DFT results

r2SCAN predicts that a Zn atom (bonded to 4 O; 2.90 Å from the defect) at interstitial H (charge -1; as a hydroxyl; nearest metals Zn at 2.4 Å, Ga at 2.5 Å, Ga at 2.7 Å, Zn at 2.9 Å and Zn at 2.9 Å) in InGaZnO4 (amorphous) (remark: such values missed their lab check; a learned potential made the glass; it may ionize in a larger cell; metals trap two of the electrons, and in HSE06 such forms are almost never as stable as charge +1) has a zinc-67 quadrupolar coupling C_Q of 26.6 MHz and an electric-field-gradient (EFG) asymmetry η of 0.45.
r2SCAN+rVV10 predicts that wurtzite AlN co-doped with Zn (16.7% of cation sites) and Ti (16.7% of cation sites) ((0001) film, -2% biaxial strain, one Al32Zn8Ti8N48 SQS) has a mass per unit volume of 3.973 g/cm^3, an effective polar-mode frequency perpendicular to the c-axis of 637 1/cm and an effective polar optical phonon frequency parallel to the c axis of 575 1/cm.
LAK on r2SCAN geometries gives an O atom (bonded to 1 In, 1 Ga and 2 Zn; 3.52 Å from the defect) at an O vacancy (charge 0; the missing O was bonded to 2 In and 2 Zn; nearest metals Zn at 1.7 Å, In at 1.7 Å, In at 2.3 Å, Zn at 3.0 Å and Ga at 3.5 Å) in a-In–Ga–Zn–O with cation ratio In:Ga:Zn = 1:1:2 (remark: such values missed their lab check; a learned potential made the glass; the structure isn't a minimum in HSE06; the sign means little, as η is near 1) a ¹⁷O quadrupolar coupling constant C_Q of -3.48 MHz.
ωB97M-V//ωB97X-D3(BJ) gives the dissociation of gaseous SiHF2Br⁺ into SiHF2 and Br⁺ (remark: not checked against measurements) a dissociation energy D_0 of 4.84 eV.
r2SCAN gives C (carbon) (space group Fd-3m) (tensile loading in the [110] direction, uniaxial stress state) a ΔV/V_0 at 1% tensile strain of 0.9 %, a ΔV/V_0 at 2.5% tensile strain of 2.2 %, a ΔV/V_0 at 5% tensile strain of 4.4 %, a ΔV/V_0 at 7.5% tensile strain of 6.6 %, a ΔV/V_0 at 10% tensile strain of 8.7 % and a ΔV/V_0 at 12.5% tensile strain of 10.9 %.
ωB97X-D3(BJ) gives the post-reaction complex of the ligand exchange IrCl(CO)3 + BH3 → IrH(CO)3 + BH2Cl in the gas phase (singlet state) an Ir–Cl distance (bond broken in the reaction) of 3.56 angstrom, a Mayer bond index of the Ir-Cl bond that the reaction cleaves of 0.00, a B–H distance (bond broken in the reaction) of 1.34 angstrom, a Mayer bond index of the B-H bond that the reaction cleaves of 0.55, an Ir-H bond distance (bond that forms during the reaction) of 1.82 angstrom and a Mayer bond order of the Ir–H bond formed in the reaction of 0.38.
PBEsol gives the open step along [11-2] on the (111) surface of Cu (space group Fm-3m) (unreconstructed, one layer high, from the vicinal (243) surface with terraces 7.6 Å wide) (remark: the same calculation in r2SCAN+rVV10 missed its lab check) an E_step per period along the step of 617 meV and a ledge energy per unit length of 141.2 meV/Å.
B3LYP-D4/C-PCM with no outer waters predicts that aqueous-phase [Cu(CH3O3S)(H2O)3] (roughly tetrahedral, singlet, ligand bound by 1 sulfuryl O; ligand, in any protonation state: methanesulfonate) has a bond length from Cu to the ligand's sulfuryl O of 2.352 Å, a length of the shortest Cu–OH₂ bond of 2.039 angstrom and a length of the longest copper–water bond of 2.258 angstrom.